First-principles data

Q: What does PET-OMAD-S (machine-learned potential) give for Zr at the Sc position (ZrSc) (site 3 of 3) in SnPt₄Sc₅ (P4/mmm, No. 123) (substituted fraction x = 1/20)?
A: The energy of substitution is 0.51 eV.

Task: estimate the r2SCAN result for Ti at the Hf position (TiHf) in Zr₆HfSc (Amm2, No. 38) (substituted fraction x = 1/4).
Answer: energy of substitution 0.22 eV

Task: estimate the PET-OMat-S (machine-learned potential) result for In at the Ge position (InGe) in HgBeGeSe₄ (I4̄, No. 82) (substituted fraction x = 1/5).
Answer: energy of substitution -0.05 eV

Task: estimate the r2SCAN result for Hf at the Ti position (HfTi) (site 1 of 2) in NbTi₂ZrN₄ (P4mm, No. 99) (substituted fraction x = 1/8) (remark: doubtful).
Answer: energy of substitution 0.08 eV

Q: What does BEEF-vdW give for As at the Pb position (AsPb) (5-fold site) in Pb₄NaCs₃ (P2₁/m, No. 11) (substituted fraction x = 1/16) (remark: doubtful: it includes the strain energy of another functional's geometry)?
A: The energy of substitution is 0.10 eV.

Q: What does optB88-vdW give for Cd at the Al position (CdAl) (site 2 of 4) in Al₈Hf₃Sc (Cm, No. 8) (substituted fraction x = 1/24) (remark: doubtful: it includes the strain energy of another functional's geometry)?
A: The energy of substitution is 1.01 eV.

Q: What does rev-vdW-DF2 give for Ge at the Si position (GeSi) (6-fold site) in Au₆BaSi₈ (R3̄, No. 148) (substituted fraction x = 1/16) (remark: doubtful: it includes the strain energy of another functional's geometry)?
A: The energy of substitution is 0.23 eV.

Task: estimate the r2SCAN result for Ga substituting for Sn in Ti3Sn (Pm-3m) (1 in 8).
Answer: energy of substitution -0.06 eV

Task: estimate the PBEsol+D3(BJ) result for Ca at the Na position (CaNa) in NaCsPH (P3m1, No. 156) (substituted fraction x = 1/9) (remark: doubtful: it includes the strain energy of another functional's geometry).
Answer: energy of substitution 0.14 eV

Q: What does PBEsol give for Cd at the Al position (CdAl) (site 2 of 2) in AlGaInSb₃ (Pm, No. 6) (substituted fraction x = 1/4)?
A: The energy of substitution is 0.52 eV.

Q: What does HSE06 give for W at the Nb position (WNb) in NbTaN (P3̄m1, No. 164) (substituted fraction x = 1/8)?
A: The energy of substitution is 1.69 eV.

Task: estimate the HSE06 result for In at the Hg position (InHg) in wurtzite-stannite HgCu₂SiS₄ (substituted fraction x = 1/4) (remark: doubtful: it includes the strain energy of another functional's geometry).
Answer: energy of substitution 0.33 eV

Task: estimate the HSE06 result for C at the P position (CP) in Ca₅SbP₂ (Fmmm, No. 69) (substituted fraction x = 1/8).
Answer: energy of substitution 4.52 eV

Task: estimate the vdW-DF result for Ga substituting for Te in InSiTe3 (P-31m) (1 in 18) (remark: doubtful: it includes the strain energy of another functional's geometry).
Answer: energy of substitution 1.26 eV

Q: What does r2SCAN give for As at the Sn position (AsSn) in cubic antiperovskite SnSr₃O (substituted fraction x = 1/7)?
A: The energy of substitution is -0.11 eV.

Task: estimate the r2SCAN+rVV10 result for Te substituting for Bi in Rb2KAu3Bi2 (R-3m) (1 in 8) (remark: doubtful).
Answer: energy of substitution -0.44 eV

Q: What does PBEsol give for Bi substituting for Ni in NiSi2 (Fm-3m) (1 in 16) (remark: doubtful)?
A: The energy of substitution is 6.22 eV.

Task: estimate the r2SCAN result for N at the O position (N_O) (next to 1 Ti and 2 V) in VTiO₄ (I4₁md, No. 109) (substituted fraction x = 1/24).
Answer: energy of substitution 3.41 eV

Q: What does PET-OMAD-S (machine-learned potential) give for C at the P position (CP) in Bi₂Ba₅P (P1̄, No. 2) (substituted fraction x = 1/4)?
A: The energy of substitution is 4.14 eV.

Q: What does r2SCAN give for Au at the Ru position (AuRu) in Ru₂B₃ (P6₃/mmc, No. 194) (substituted fraction x = 1/16)?
A: The energy of substitution is 4.18 eV.

Q: What does BEEF-vdW give for Cd at the Zn position (CdZn) (site 2 of 2) in Zn₃AuSr₂ (Fmmm, No. 69) (substituted fraction x = 1/18) (remark: doubtful: it includes the strain energy of another functional's geometry)?
A: The energy of substitution is 0.07 eV.

Task: estimate the HSE06 result for Br at the Te position (BrTe) (site 2 of 6) in Zn₂CdBe₃Te₆ (P3m1, No. 156) (substituted fraction x = 1/24) (remark: doubtful: it includes the strain energy of another functional's geometry).
Answer: energy of substitution 1.38 eV

Q: What does LDA give for Ge at the Al position (GeAl) (site 2 of 2) in AlInSb₂ (R3m, No. 160) (substituted fraction x = 1/8) (remark: doubtful: it includes the strain energy of another functional's geometry)?
A: The energy of substitution is 1.10 eV.

Q: What does PBEsol give for Mn at the Ni position (MnNi) (next to 2 In, 8 Ni and 2 Ta) in InNi₆Ta (P4/mmm, No. 123) (substituted fraction x = 1/24)?
A: The energy of substitution is 1.03 eV.

Task: estimate the SCAN+rVV10 result for As at the Zn position (AsZn) in chalcopyrite ZnGeP₂ (substituted fraction x = 1/8) (remark: doubtful: it includes the strain energy of another functional's geometry).
Answer: energy of substitution 3.40 eV

Task: estimate the LDA result for Mg at the Cu position (MgCu) (site 1 of 2) in AlInCu₂O₄ (Pmma, No. 51) (substituted fraction x = 1/8).
Answer: energy of substitution -1.14 eV

Q: What does r2SCAN+rVV10 give for Co at the Ni position (CoNi) (next to 3 Ge, 3 Ni, 1 Pt and 3 Si) in Ni₅Pt₃Ge₃Si₅ (Cm, No. 8) (substituted fraction x = 1/10) (remark: doubtful: it includes the strain energy of another functional's geometry)?
A: The energy of substitution is 0.02 eV.

Q: What does SOGGA11 give for Fe at the Ge position (FeGe) in alpha-GeSe (substituted fraction x = 1/16) (remark: doubtful: it includes the strain energy of another functional's geometry)?
A: The energy of substitution is 0.61 eV.

Q: What does PBEsol give for Cd at the In position (CdIn) in In₂Rh₃Mg (P4/mmm, No. 123) (substituted fraction x = 1/8)?
A: The energy of substitution is 0.77 eV.

Task: estimate the HSE06 result for Sn at the In position (SnIn) in In₄PAsSb₂ (I4̄2m, No. 121) (substituted fraction x = 1/16) (remark: doubtful: it includes the strain energy of another functional's geometry).
Answer: energy of substitution 1.05 eV

Q: What does PBEsol give for Mo at the Ru position (MoRu) (next to 4 Al and 4 Ti) in Al₂IrRu₃Ti₂ (P4/mmm, No. 123) (substituted fraction x = 1/12)?
A: The energy of substitution is 2.08 eV.

Task: estimate the MACE-MPA-0 (machine-learned potential) result for Br at the O position (BrO) in Cu₂BaO₂ (I4₁/amd, No. 141) (substituted fraction x = 1/12).
Answer: energy of substitution 2.39 eV